## Bi3Sb2Sc6Te (C2/m)
r²SCAN+rVV10 results
average volume of scandium atoms by Bader partitioning: 12.5 Å^3
average volume of bismuth atoms by Bader partitioning: 39.9 Å^3
average volume of antimony atoms by Bader partitioning: 39.1 Å^3
average volume of tellurium atoms by Bader partitioning: 38.5 Å^3

## AgAs2AuNa4 (C2/m)
r²SCAN results
average electron effective mass: 0.25 m_e

## In3MgPd12 (P4/mmm)
r²SCAN results
formation energy from the elements: -0.47 eV per atom

## Ca2HfS4 (Pbam)
r²SCAN results
elastic stiffness constant C11: 107 GPa
elastic stiffness constant C12: 50.5 GPa
elastic stiffness constant C13: 35.0 GPa
elastic stiffness constant C22: 81.0 GPa
elastic stiffness constant C23: 45.4 GPa
elastic stiffness constant C33: 129 GPa

## Ca2LaFe2GaO8 (Pm)
r²SCAN+U results
number of electrons in occupied 4s states per Ga atom: 0.5
gallium 4s band centre (filled states only, valence band top at zero): -6.39 eV
number of electrons in occupied 4p states per Ga atom: 0.7
gallium 4p band centre (filled states only, valence band top at zero): -4.13 eV
number of electrons in occupied 2p states per O atom: 5.1
oxygen 2p band centre (filled states only, valence band top at zero): -2.65 eV

## CsLiTl2Br8 (R32)
r²SCAN+rVV10 results
mean atomic volume: 33.9 Å³ per atom

## AuNaSn (Pnma)
r²SCAN results
real part of the dielectric constant at a wavelength of 633 nm: -4.0
ε_2 at 633 nm: 24

## Ba2MgPt3Ga4 (P-4m2)
r²SCAN results
DOS at E_F: 0.62 per eV per atom

## Cl6Os (P-31m)
HSE results
calculated band gap E_g: 0.00 eV

## C14H20Cl4N2O4U (P-1)
r²SCAN+rVV10 results
calculated band gap E_g: 2.29 eV

## BaO8P2Tc (C2/m)
r²SCAN results
number of electrons in occupied 5p states per Ba atom: 6.0
barium 5p band centre (filled states only, valence band top at zero): -11.41 eV
number of electrons in occupied 4d states per Tc atom: 4.7
technetium 4d band centre (filled states only, valence band top at zero): -3.50 eV
number of electrons in occupied 3p states per P atom: 1.0
phosphorus 3p band centre (filled states only, valence band top at zero): -6.18 eV

## perovskite dysprosium orthogallate
r²SCAN results
average electron effective mass: 0.45 m_e